At the ωB97M-V//ωB97X-D3(BJ) level, gaseous [GaH3]2 (name: gallium trihydride dimer) shows a Ga 4p character of the excess-electron orbital in the rearranged anion of 64 %, a H 1s character of the excess-electron orbital in the rearranged anion of 24 %, a proportion of the rearranged anion's extra-electron orbital not accounted for by shells occupied in the isolated atoms of 10 % and a ⟨r²⟩^(1/2) of the extra electron's orbital in the rearranged anion of 2.1 Å.
At the ωB97M-V//ωB97X-D3(BJ) level, gaseous GaCl2(dmp) (name: dichloro(3-dimethylaminopropyl)gallium) shows a Ga 4p character of the excess-electron orbital in the rearranged anion of 37 %, a Ga 4s character of the excess-electron orbital in the rearranged anion of 26 %, a Cl 3p character of the excess-electron orbital in the rearranged anion of 16 %, a C 2p character of the excess-electron orbital in the rearranged anion of 11 %, a proportion of the rearranged anion's extra-electron orbital not accounted for by shells occupied in the isolated atoms of 6 % and a ⟨r²⟩^(1/2) of the extra electron's orbital in the rearranged anion of 2.1 Å.